Computed values

compound	symmetry	system	method	remark	result
dissociative electron attachment to gas-phase W(OH)2 forming OH⁻ and W(OH)	-	-	CCSD(T)//ωB97X-D3(BJ)	not checked against measurements; a ground state's spin is unsure	thermodynamic threshold (T = 0 K) 3.57 eV
rutile TiO2 with 2 Dy for Ti and 1 O vacancy in 12 formula units	-	lowest arrangement found, stress-free, space group P1, the ideal rutile cell's axes a ≤ b, single domain at 0 K and fixed strain	r²SCAN+rVV10 with PBEsol's Born charges and ε∞	this method missed its lab check; the rutile cell is partly reconstructed; the rutile cell can't hold a distortion that may lower it; functionals disagree over twofold along one direction; the cell is polar, so this may be a frozen ferroelectric's response; undoped rutile TiO2 comes out much too soft	static relative permittivity εr (lowest principal value) 22.0; middle eigenvalue of the static dielectric tensor 52.0; static relative permittivity εr (maximum principal value) 64.8
wurtzite aluminium nitride	-	Ta incorporated on the Al sublattice, neutral charge state, spin moment 2 μB, defect density 1×10²⁰ cm⁻³, orientationally averaged	HSE06 (partly with r²SCAN force constants) + T-matrix and Boltzmann transport	the same calculation in r2SCAN missed its lab check; leaves out scattering by the defect's spin or reorientation	lattice thermal conductivity (LTC) at T = 200 K 130 W/m·K; lattice thermal conductivity (LTC) at T = 400 K 87.5 W/m·K; lattice thermal conductivity (LTC) at T = 600 K 65.9 W/m·K
Si adatom on a CuAl2-type Ta2Si(211) surface whose outermost layer is silicon	-	bulk-terminated surface	RPBE	not checked against measurements; another, rearranged cut of this plane is lower; this ideal face wouldn't be stable in equilibrium	300 °C effective formation energy referred to the bulk crystal at stoichiometry -0.48 eV
gas-phase reaction SiMe3(OEt) + H2O → SiMe3(OH) + EtOH	-	-	PBE0-D3(BJ)	not checked against measurements	heat of reaction at 298 K (ΔH, negative if exothermic) 4.9 kJ mol⁻¹; reaction entropy change at 298 K, 1 bar 21 J/(mol K)
reaction Ru(cymene)(tmm)(g) + 2 (CH3)3CNH2(g) → Ru(s) + 10 C2H4(g) + 2 HCN(g)	-	cymene: p-cymene, tmm: trimethylenemethane	ωB97M(2) with measured sublimation enthalpies	the same calculation in ωB97M-V missed its lab check	ΔrH(298 K) 9.91 eV
BNB/Ir(211)	-	-	rev-vdW-DF2	-	Bader charge on the adsorbate (net) 0.21 e; change in work function due to adsorption of one adsorbate per 1.09 nm² 0.10 eV; highest-frequency harmonic mode of the adsorbate 1167 1/cm
4H-SiC	P63mc	interstitial Ta, net spin 1 μB at charge +4 and 0 μB at charge +3	DFT-r2SCAN	the same atoms are lower as another defect; an unsure charge correction; one charge would lose its carrier to a band; this method missed its lab check	E(+4/+3) - E_VBM -0.09 eV; E_CBM - E(+4/+3) 2.70 eV
freestanding MoS2 monolayer with adsorbed SOCl2	-	adsorbed without dissociation, 0.72/nm²	ωB97M-V//r²SCAN+rVV10	not checked against measurements	adsorption energy (negative if bound) -0.41 eV
free pair of neutral nitrogen and strontium atoms	-	lowest-energy state found, μ > 0 for Sr(δ+) polarity	scalar-relativistic r²SCAN	-	dipole at 0.45 Å internuclear separation 0.17 D; dipole at 0.5 Å internuclear separation 0.28 D; dipole at 0.6 Å internuclear separation 0.03 D; dipole at 0.7 Å internuclear separation -0.23 D; dipole at 0.8 Å internuclear separation 0.03 D; dipole at 0.9 Å internuclear separation 1.15 D
solid Sn(C8H14NS2)2(Me)2 (C8H14NS2 has SMILES CN(C(=S)[S-])C1CCCCC1)	-	molecular crystal, space group Pnma, 4 formula units per primitive cell	rev-vdW-DF2	-	density 1.549 g/cc; shortest unit-cell edge 8.753 Å; median of the three unit-cell edge lengths 12.886 Å; longest lattice parameter 19.976 Å
low-density amorphous InGaZnO4 (5.24 g/cm³)	-	O atom (bonded to 1 In and 2 Zn; 3.01 Å from the defect) at an O vacancy (charge +2; the missing O was bonded to 2 Ga and 1 Zn; nearest metals Ga at 1.8 Å, Ga at 2.0 Å, Zn at 2.3 Å, Zn at 3.0 Å and Zn at 3.7 Å)	DFT-r2SCAN	such values missed their lab check; a learned potential made the glass; includes a lasting rearrangement of the glass	¹⁷O NMR quadrupolar coupling parameter C_Q 3.78 MHz; ηQ 0.18
wurtzite-structure Al0.75Sc0.25N containing 8.33 at.% zinc and 8.33 at.% zirconium relative to total cations	-	stress-free, Al28Sc12Zr4Zn4N48 SQS supercell, one configuration	DFT-r2SCAN	-	static relative permittivity εr normal to c at constant strain 10.12; ε∥(0) for E ∥ c at fixed strain 14.33
gaseous PtI2	-	name: platinum diiodide	ωB97M-V//ωB97X-D3(BJ)	not checked against measurements; probably a little low, as the bonds to iodine come out too short	vertical EA 3.60 eV; vertical detachment energy of the anion 3.83 eV
Si(111) with a monolayer of hydrogen (one H bound to each top Si)	-	reaction Si-H* + BCl3 → Si-BCl2* + HCl (ligand exchange on a hydrogen-ended surface), 1.15 nm² supercell	r²SCAN+rVV10	not checked against measurements	reactant Ead (negative for exothermic adsorption) -0.24 eV; net energy change from isolated reactants to isolated products 0.62 eV; reaction energy from isolated reactants to adsorbed products (before desorption) 0.48 eV; desorption energy of the gas-phase product 0.14 eV
gas-phase reaction Li(OH) → Li + OH	-	-	a collision-limit estimate on PBE0-D3(BJ)	not checked against measurements	upper limit of log10 k∞ (k∞ in s⁻¹) at 200 °C -28.5; upper limit of log10 k∞ (k∞ in s⁻¹) at 300 °C -20.7; upper limit of log10 k∞ (k∞ in s⁻¹) at 400 °C -15.3
cobalt monoaluminide	Pm-3m	self-supporting film (orientation (100), thickness 1.84 nm), 13 atomic planes thick, aluminum outermost on each side	r²SCAN on rescaled PBEsol geometries	-	maximum atomic magnetic moment 0.75 μB; algebraically smallest magnetic moment on any atom (largest moment defined as positive) -0.01 μB; sum of local magnetic moments per 13-atom cell 2.09 μB
free pair of neutral arsenic and yttrium atoms	-	lowest-lying state found, measured from the free-atom dissociation limit	scalar-relativistic PBE0	not checked against measurements	pair interaction energy at an interatomic distance of 0.3 Å 8217.4 eV; pair interaction energy at an interatomic distance of 0.35 Å 5554.1 eV; pair interaction energy at an interatomic distance of 0.4 Å 3846.2 eV; pair interaction energy at an interatomic distance of 0.45 Å 2750.7 eV; pair interaction energy at an interatomic distance of 0.5 Å 2038.0 eV; pair interaction energy at an interatomic distance of 0.6 Å 1109.9 eV
scission of CH2C* into CHC* and H* on the (011) face of PtSi terminated by Si (axes b < a < c)	-	-	rev-vdW-DF2	not checked against measurements; the surface itself rearranges	reaction energy at infinite separation of the adsorbed species -0.18 eV
one W atom on free-standing pristine monolayer 1T-HfS2	-	where it lands	r²SCAN+rVV10	-	electrons lost by W according to Bader charge analysis 0.73 e; atomic moment of tungsten by Hirshfeld analysis 0.00 μB; net magnetic moment (spin) 0 μB; minimum W–S separation 2.30 Å; minimum W–Hf separation 2.90 Å
non-crystalline Si3N4 with 4.3 surface NH2 and 4.3 surface NH per square nanometer	-	tetraisopropoxohafnium adsorbed on a full inhibitor layer of acetic acid (bound by AcOH + NH2* → C2H3O2* + NH3; 4.3 per nm²), less one molecule per cell,, 1.16 nm² supercell	transition-state theory on HSE06-D3(BJ)//r²SCAN+rVV10	not checked against measurements; crowded by its periodic images; one patch of a glass that a learned potential made; the slab has a lower form; with estimated vibrations	Arrhenius activation energy of molecular desorption at 250 °C 1.26 eV; 150 °C rate constant for desorption as the intact molecule, as log10(k/s⁻¹) 8.2; 250 °C rate constant for desorption as the intact molecule, as log10(k/s⁻¹) 11.1; 350 °C rate constant for desorption as the intact molecule, as log10(k/s⁻¹) 13.1
wurtzite-structure GaN alloyed with Sc at 50% cation-site occupancy, Sc atoms filling entire columns along c	-	σ = 0, Ga24Sc24N48 supercell	r²SCAN+rVV10	-	mean BEC of Ga perpendicular to c 2.78 e; mean BEC of Ga along c 2.78 e; mean BEC of Sc perpendicular to c 3.07 e; mean BEC of Sc along c 3.30 e; mean BEC of N perpendicular to c -2.93 e; mean BEC of N along c -3.04 e
the gas-phase ion-pair formation e⁻ + SeCl(NEtMe) → SeCl⁻ + NEtMe⁺ (rearranged) + e⁻	-	-	PBE0-D3(BJ)//ωB97X-D3(BJ)	not checked against measurements	thermodynamic threshold (T = 0 K) 5.20 eV
the product complex of the gas-phase protolysis CoCl2 + HI → CoClI + HCl	-	quartet	ωB97X-D3(BJ)	-	distance between the Co and Cl atoms whose bond is broken in the reaction 2.50 Å; Mayer bond order of the Co–Cl bond broken in the reaction 0.35; distance between the H and I atoms whose bond is broken in the reaction 4.84 Å; Mayer bond order of the H–I bond broken in the reaction 0.00; r(Co–I) for the bond made in the reaction 2.44 Å; Co-I Mayer bond order (bond formed by the reaction) 1.16
gas-phase reaction BiH2Br → BiH + HBr	-	-	PBE0-D3(BJ)	not checked against measurements; spin-orbit coupling is treated only roughly	heat of reaction at 298 K (ΔH, negative if exothermic) 98.4 kJ mol⁻¹; reaction entropy change at 298 K, 1 bar 114 J/(mol K)
amorphous SiO2 with 4.1 OH per nm²	-	reaction O-H* + EtI → O-C2H5* + HI (EtI = iodoethane), 1.45 nm² cell	r²SCAN+rVV10	this method missed its lab check on barriers; one patch of a glass that a learned potential made; the slab has a lower form	activation energy Ea referenced to the adsorbed state 2.00 eV; transition-state energy relative to the separated reactants 1.26 eV
aqueous cleavage of the Si-Br bond of Si(SiH3)3-Br (a cluster model of silicon after a halogen's etch) by HO2⁻ (keeping its O-O bond)	-	plus 3 explicit H2O, etchant conc. 1 M, proceeding associatively	r²SCAN-D4/SMD//B3LYP-D4	this method missed its lab check	Gibbs free energy of association of the separated reactants into the reactant complex at 25 °C 31.6 kJ mol⁻¹; G_rel of the intermediate (adduct, 25 °C, separated reactants as reference) 0.7 kJ mol⁻¹; ΔG_TS2 (Si-Br breaking + H transfer, T = 25 °C, relative to the free reactants) 1.8 kJ mol⁻¹; ΔGPC relative to isolated reactants (T = 25 °C) -68.4 kJ mol⁻¹
titanium at a Σ = 17 (410)[001] symmetrical tilt boundary in an fcc copper bicrystal	-	solute coverage of one atom per 0.79 nm²	DFT-PBEsol	only its sign in r2SCAN was checked against measurements	effect of solute on work of separation, per solute atom, Rice-Wang (positive = cohesion-enhancing, negative = embrittling), without solute rearrangement to other surface sites 1.08 eV
Mg on Ta's site in amorphous Ta2N	-	mean over sites	RPBE on r²SCAN geometries	not checked against measurements; a learned potential made the glass	substitutional energy with respect to bulk magnesium and bulk tantalum 0.77 eV
Ge-doped polar orthorhombic Hf0.5Zr0.5O2 (Pca2₁) with Ge on 6.25% of cation sites	-	(111) film, -2% biaxial strain, Hf15Zr15Ge2O64 SQS cell, single domain, axis 1 = long axis, axis 3 ∥ P (fluorite reference)	DFT-PBEsol	not checked against measurements	second-order elastic constant C11 345 GPa; second-order elastic constant C22 375 GPa; second-order elastic constant C33 377 GPa; second-order elastic constant C23 131 GPa; second-order elastic constant C13 113 GPa; second-order elastic constant C12 138 GPa
a stack of WS2, MoS2 and WS2 (bottom to top) in AbA BcB CaC stacking	-	sites lettered from the bottom, anions in capitals, strained to a common lattice	HSE06 on r²SCAN+rVV10 geometries	not checked against measurements	valence-band maximum (VBM) at Γ vs. vacuum above the slab -5.767 eV; fraction of the VBM state localized on layer 1 from the bottom 18 %; fraction of the VBM state localized on layer 2 from the bottom 47 %; fraction of the VBM state localized on layer 3 from the bottom 35 %; energy of the conduction band bottom at K with the top-side vacuum level set to zero -4.262 eV; contribution of layer 1 from the bottom to the conduction band minimum 0.00 %
dipolar dissociation (DD) channel e⁻ + WH2F3 → H⁻ + [WHF3]⁺ + e⁻ (gas phase)	-	-	r²SCAN-D4//ωB97X-D3(BJ)	not checked against measurements	thermodynamic threshold (T = 0 K) 10.04 eV